Simulation summary

Formula  Symmetry  System  Functional  Remark  Result
TiSi₂O₆ glass  -  one CO molecule, at one cell's bottleneck, in a ring of 2 Ti, 4 Si and 6 O atoms, centred 1.91 Å from the nearest atom of the undisturbed glass, closest contact O to O 2.55 Å  r2SCAN+rVV10  a learned potential made the glass  hop distance over the barrier 6.0 angstrom; largest shift in position of a glass atom from before to after the hop 0.5 angstrom; migration energy Em for that individual jump from its shallower side, computed with coarser settings 0.36 eV; activation energy for that single hop out of the deeper well (coarser computational settings) 1.21 eV
H-terminated Si(100)-(2×1) with one H per dimer atom  -  reaction Si-H* + Zr(NEtMe)4 → Si-Zr(NEtMe)3* + HNEtMe (ligand exchange on a hydrogen-ended surface), 1.18 nm² cell  HSE06-D3(BJ)//r2SCAN+rVV10 with a ωB97M-V cluster correction  not checked against measurements  initial-state adsorption energy ΔE_ads (negative if energetically favourable) -0.94 eV; ΔE_rxn (separated reactants → separated products) -0.37 eV; reaction energy ΔEr before product desorption, referenced to the separated reactants -0.77 eV; ΔE for desorption of the volatile product 0.41 eV
non-crystalline Ga-Zn oxide of metal composition Ga:Zn = 5:1  -  Ga atom (with a share of the trapped electrons; neighbours O at 1.86, 1.86 and 1.91 Å; nearest metal Ga at 2.40 Å; 1.43 Å from the defect) at an O vacancy (charge 0; the missing O was bonded to 3 Ga; nearest metals Ga at 1.4 Å, Ga at 1.6 Å, Ga at 2.6 Å, Ga at 3.3 Å and Ga at 3.3 Å)  r2SCAN ΔSCF  not checked against measurements; a learned potential made the glass; includes a lasting rearrangement of the glass  Ga 2p chemical shift in binding energy, referenced to the average of all Ga sites in the defect-free film -0.21 eV
F_O defect in a-In-Ga-Zn-O with a cation ratio of In:Ga:Zn = 2:1:2  -  at an O site originally bonded to Zn at 1.88 Å, Ga at 2.07 Å, In at 2.16 Å, In at 2.34 Å  HSE06 (relaxed in HSE06)  a learned potential made the glass; not checked against measurements; one site in one model  Fermi level, counted upwards from the conduction band minimum, at which the ion takes two electrons and parts into a neutral O vacancy and a distant ion (charge +1) 0.84 eV
the gas-phase protolysis RhF6 + HCOOH → Rh(HCOO)F5 + HF  -  -  ωB97X-D3(BJ)  -  transition-state entropy at 298 K and 1 bar (relative to the separated reactants, quartet path, step 2 of 3) -134.5 J/(mol K); zero-point contribution to the transition-state enthalpy (relative to the separated reactants, quartet path, step 2 of 3) 0.5 kJ/mol
bare monoclinic HfO2(-111)  -  Cl atom (bonded to 2 Hf of the surface) of reacted SiMeCl3 (split into CH3Cl2Si (on Hf and O) and Cl (on Hf)), coverage 0.76 per nm²  r2SCAN ΔSCF on r2SCAN+rVV10 geometries  its lab check passed, but had no case like this; other products may be lower  Cl 2p3/2 core ionization energy (relative to the vacuum level of the surface with no adsorbate, calibrated using one experimental peak) 203.58 eV
Ru(C6H6)(chd) adsorbed on Al-terminated RuAl(100) precovered with 14.9 Al per nm²  -  1.61 nm² cell, chd: 1,3-cyclohexadiene  RPBE//rev-vdW-DF2  the same calculation in rev-vdW-DF2 missed its lab check on clean surfaces; the layer is metastable  ΔE_ads (negative for stable adsorption) 0.33 eV; shift in adsorption energy vs. the clean surface (positive if weaker) 0.12 eV
amorphous In-Zn oxide (In:Zn = 1:5)  -  Zn atom (bonded to 4 O at 1.93 to 2.00 Å), defect-free, quenched sample 4  LAK on r2SCAN geometries  such values missed their lab check; a learned potential made the glass; the sign means little, as η is near 1  electric quadrupole interaction constant C_Q(⁶⁷Zn) -16.7 MHz
Ru substituting for Si at the Σ5 (310)[001] symmetric tilt grain boundary in fluorite NiSi2  -  most stable site, one solute atom per 0.92 nm²  r2SCAN meta-GGA  -  minimum Ru-Si distance from the solute 2.32 angstrom; minimum Ru-Ni distance from the solute 2.41 angstrom; Bader charge of the ruthenium solute -1.19 e; Voronoi volume VV of solute Ru 15.5 Å³
amorphous Al₂O₃ with 7.2 OH groups/nm²  -  C atom (bonded to H and 2 C; one of 5 alike) of intact adsorbed SiPh(OMe)3, coverage 0.45 per nm²  PBEsol ΔSCF on r2SCAN+rVV10 geometries  not checked against measurements; one small patch, and a learned potential made the glass; the surface is metastable, as it has a lower form  core-level C 1s binding-energy shift (relative to C bonded to H and 2 C in gaseous SiPh(OMe)3, a mean over 5 such atoms) 0.03 eV
orthorhombic TiSi₂  Fddd  unsupported (001) film with a thickness of 1.07 nm, made, with a the shortest axis and c the longest, 5 atomic layers, with 5.1 Cl atoms/nm² adsorbed in an ordered layer on the top face, 300 K, current along [100]  r2SCAN meta-GGA  not checked against measurements  ballistic conductance per unit width at E − EF = -0.2 eV 6.80 G₀/nm; ballistic conductance per unit width at E − EF = -0.1 eV 5.89 G₀/nm; ballistic conductance per unit width at E − EF = +0.1 eV 5.54 G₀/nm; ballistic conductance per unit width at E − EF = +0.2 eV 6.50 G₀/nm
non-crystalline Ga-Zn oxide of metal composition Ga:Zn = 1:1  -  O atom (neighbours Ga at 1.79 Å (which has 4 O), Ga at 1.81 Å (5 O), Zn at 2.03 Å (4 O)), defect-free, quenched sample 3, 1 eV broadening, energy scale calibrated to ZnO's measured peak  r2SCAN with a full core hole  such values missed their lab check; a learned potential made the glass  leading-edge position of the O K-edge XAS at σ_abs = 0.25 Mb 532.54 eV; intensity-weighted mean energy of the O K-edge absorption (528–548 eV) 539.20 eV; location of the 1st of 2 maxima in the O K-edge absorption cross-section 537.7 eV; O K-edge absorption peak energy (2nd of 2 peaks) 542.2 eV
B4 ZnO  -  pair made of a sulfur-for-oxygen substitution and a nitrogen-for-oxygen substitution, charge 0, spin 1/2, about Cs symmetry, nucleus: Zn with 3 O at 1.96 to 1.99 Å and 1 N at 1.97 Å, 1.97 Å from the atom with the most spin, mean of 2 alike  r2SCAN on HSE06 geometries  the isotropic part lacks core polarization  isotropic hyperfine coupling constant of ⁶⁷Zn -8.97 MHz; b(⁶⁷Zn) (hyperfine convention A∥ = a + 2b) 4.86 MHz
4H-SiC(000-1), with one H on each top C atom  -  etch step H2O2(g) → H2O (near the surface, with no covalent bond to it) + O (on the site's neighbour Si and a further C), with the surface's Si-C parted (the first reaction of H2O2 near the C-Si back bond of (*Si)3CH), 0.98 nm² cell  HSE06-D3(BJ)//r2SCAN+rVV10  not checked against measurements; on the hexagonally stacked one of this polytype's two terraces  binding energy of the reactant to the surface (negative if bound) -0.23 eV; energy change on forming the product from the separated reactants -2.21 eV
HfZrO4  Pc  Al on Zr's site next to Y on Hf's site, polar orthorhombic phase, Hf and Zr in alternate (001) planes, charge -1, spin 1/2, about C1 symmetry, nucleus: Hf with 7 O at 2.01 to 2.29 Å, 3.22 Å from the atom with the most spin  DD-PBE0 on HSE06 geometries  this charge is never the stable one; the isotropic part lacks core polarization  ¹⁷⁷Hf Fermi contact hyperfine interaction -2.15 MHz; axial part (A∥ − A_iso)/2 of the ¹⁷⁷Hf hyperfine tensor 0.05 MHz
one gallium atom on free-standing monolayer 1H-WS₂ with oxygen in place of one sulfur of the upper face  -  where it lands from above  r2SCAN+rVV10  this method missed its lab check  atom height above the monolayer mid-plane 3.03 angstrom
reaction MoI₄(a) + H(a) → MoI₃(a) + HI(a) on Si-terminated (112) tetragonal MoSi₂ precovered to 7.3 H per nm²  -  1.24 nm² cell  r2SCAN+rVV10//rev-vdW-DF2  the same calculation in rev-vdW-DF2 missed its lab check on clean surfaces' barriers; the surface itself rearranges; the layer rearranges into a higher form than its reference, and a lower one may exist; the clean surface was searched harder than the layer; only an estimate, as no saddle converged  change in apparent activation energy relative to the clean surface, both measured from the gas phase 1.69 eV
reaction Al(dmap)Cl2* → Al(dmap)Cl* + Cl* on Al-terminated NiAl(100)  -  dmap: 1-dimethylamino-2-propoxide  optB88-vdW//rev-vdW-DF2  the same calculation in rev-vdW-DF2 missed its lab check  Ea from the adsorbed reactant 0.04 eV; apparent activation energy relative to the gas-phase reactant -2.65 eV
Bi_1 on clean TiC(100)  -  -  rev-vdW-DF2  the same calculation in r2SCAN+rVV10 missed its lab check on barriers  Ed (hopping, easiest direction) 0.175 eV
tetragonal Mo₅Si₃  I4/mcm  W5Si3-type structure, in tension along [110], other stresses relaxed  RPBE  past the first instability in r2SCAN  true stress σ at a tensile strain of 12.5% 23.9 GPa; true stress σ at a tensile strain of 15% 25.1 GPa; true stress σ at a tensile strain of 17.5% 25.5 GPa; true stress σ at a tensile strain of 20% 25.5 GPa; true stress σ at a tensile strain of 22.5% 25.3 GPa; true stress σ at a tensile strain of 25% 24.6 GPa
Ga₂O₃ in the amorphous phase  -  O atom (bonded to 3 Ga; 3.05 Å from the defect) at an O vacancy with one H 2.6 Å away (charge -1; as H on metal; the missing O was bonded to 4 Ga; the metals nearest to the vacant site are Ga at 1.5 Å, Ga at 1.8 Å, Ga at 2.3 Å, Ga at 2.3 Å and Ga at 3.3 Å)  r2SCAN meta-GGA  such values missed their lab check; a learned potential made the glass; metals trap two of the electrons  ¹⁷O quadrupolar coupling constant C_Q 4.94 MHz; η (EFG) 0.26
Mo(N(CH3)2)4 adsorbed on Mo(321) precovered with 6.6 CO per nm²  -  1.67 nm² cell  rev-vdW-DF2  this method missed its lab check on clean surfaces; the layer rearranges into a higher form than its reference, and a lower one may exist; an adsorbed state may be short-lived  shift in adsorption energy vs. the clean surface (positive if weaker) 1.43 eV
amorphous SiO₂ with 4.1 OH/nm²  -  band of the antisymmetric C-H stretch of CH2 bonded to C and N (mixed with the symmetric C-H stretch of CH3 bonded to C; the higher in wavenumber of 2 such; one mode per cell) at the reacting site before the step (O)2Hf(NEtMe)2* + H2O → (O)2Hf(NEtMe)(OH)* + HNEtMe (earlier: Hf(NEtMe)4 binds at O-H and loses NEtMe as HNEtMe, then the grafted group loses NEtMe as HNEtMe to another O-H), 1.5 nm² cell  r2SCAN+rVV10  one small patch, and a learned potential made the glass  average length of the stretching bonds 1.098 angstrom; k∥ (Cartesian, interatomic, along the bond) 28.2 eV/Å²; share of the assigned vibration in the band 70 %
transition state of fluorine in-diffusion at the (111) surface of copper  -  the most weakly bound atom of an adsorbed layer of 5.9 F atoms/nm² (3 per cell), with the others left on the surface, between its most stable site up to 2.15 Å deep and that 2.15 to 4.3 Å deep  rev-vdW-DF2  the saddle leads to a state with a displaced host atom  z(F) − z(top atoms of clean surface) -2.31 angstrom; shortest F–Cu distance 2.00 angstrom; r(F···F) to the closest other F in the layer 4.07 angstrom; AIM atomic charge q_F -0.74 e
surface reaction AlF(ads) + H(ads) → Al(ads) + HF(ads) on Pt(111)  -  -  r2SCAN+rVV10//rev-vdW-DF2  the same calculation in rev-vdW-DF2 missed its lab check; no saddle, and the path may rise further; the top lies below the separated reactants or products  Ea along the proposed path (from separately adsorbed reactants) 2.51 eV
non-crystalline Ga-Zn oxide of metal composition Ga:Zn = 2:1  -  O atom (neighbours Ga at 1.86 Å (which has 4 O), Ga at 1.87 Å (4 O), Ga at 1.91 Å (4 O)), defect-free, quenched sample 7, 1 eV broadening, energy scale calibrated to ZnO's measured peak  LAK with a full core hole on r2SCAN geometries  not checked against measurements; a learned potential made the glass  O K-edge XAS peak cross-section (1st of 2 peaks) 1.26 Mb; cross section at the 2nd of 2 maxima in the O K-edge NEXAFS 0.54 Mb
formation of [Hf(C₂O₄)₃(H₂O)₂]²⁻ from [Hf(C₂O₄)₂(OH)₂(H₂O)]²⁻ and C₂H₂O₄ in aqueous solution with release of H₂O  -  ligand, in any protonation state: oxalate  ωB97M-V/C-PCM//B3LYP-D4 with no outer waters  not checked against measurements, and ωB97M-V/SMD's mean absolute error on binding constants is 9.3 log units  log Keq at 25 °C 12.9
amorphous In-Ga-Zn-O (In:Ga:Zn = 2:1:1)  -  O atom (neighbours Ga at 1.85 Å (which has 4 O), Zn at 1.91 Å (4 O), In at 2.23 Å (5 O), In at 2.24 Å (6 O); 3.13 Å from the defect) at an O vacancy (charge +2; the missing O was bonded to 1 In and 2 Ga; nearest metals Ga at 1.7 Å, Ga at 2.2 Å, In at 2.3 Å, Zn at 3.1 Å and In at 3.3 Å), 1 eV broadening, energy scale calibrated to ZnO's measured peak  LAK with a full core hole on r2SCAN geometries  such values missed their lab check; a learned potential made the glass; includes a lasting rearrangement of the glass  leading-edge position of the O K-edge XAS at σ_abs = 0.25 Mb 532.16 eV; intensity-weighted mean energy of the O K-edge absorption (528–548 eV) 538.83 eV; location of the 1st of 5 maxima in the O K-edge absorption cross-section 533.6 eV; O K-edge absorption peak energy (2nd of 5 peaks) 536.1 eV; O K-edge XAS peak energy E_peak (3rd of 5) 538.1 eV; O K-edge NEXAFS peak position (4th of 5) 542.2 eV
gaseous CH3NOSi (SMILES O=C=N[SiH3])  -  from the crystal with space group Pnma, 4 formula units per primitive cell  rev-vdW-DF2  -  lowest harmonic wavenumber 20 1/cm
diamond (C)  -  pair made of a monovacancy and a sulfur substitutional, charge -1, spin 1/2, about D3d symmetry  r2SCAN on HSE06 geometries  -  total net spin on carbon atoms 0.83 electrons; total net spin on sulfur atoms 0.17 electrons
non-crystalline In-Zn oxide of metal composition In:Zn = 1:1  -  O atom (bonded to 1 In and 3 Zn; 3.15 Å from the defect) at interstitial H (charge +1; as a hydroxyl; nearest metals Zn at 2.5 Å, Zn at 2.5 Å, Zn at 2.5 Å, In at 2.7 Å and In at 2.8 Å)  r2SCAN meta-GGA  such values missed their lab check; a learned potential made the glass; includes a lasting rearrangement of the glass  ¹⁷O quadrupolar coupling constant C_Q -2.10 MHz; η (EFG) 0.38
Pb adatom on a free-standing h-BN monolayer with a 21.8° 5-7 grain boundary with N-N bonds  -  -  rev-vdW-DF2 on r2SCAN+rVV10 geometries  the same calculation in r2SCAN+rVV10 missed its lab check  binding strength at the deepest site, measured from the isolated atom (positive if bound) 1.40 eV; saddle-point energy for permeation relative to the free atom 3.75 eV; energy change from an adatom on the pristine sheet to the most stable site -0.91 eV; energy of the penetration transition state referenced to the adatom on the pristine sheet 4.24 eV